Simulation summary

| crystal | symmetry | theory | result |
|---|---|---|---|
| intermetallic TbNiAl | P-62m, #189 | DFT-r2SCAN | NN Ni–Al separation 2.54 Å; NN Tb–Ni separation 2.86 Å |
| zirconium nickel germanide Zr4Ni7Ge6 | Im-3m, #229 | DFT-r2SCAN | NN Ni–Ge separation 2.45 Å; NN Zr–Ni separation 2.79 Å |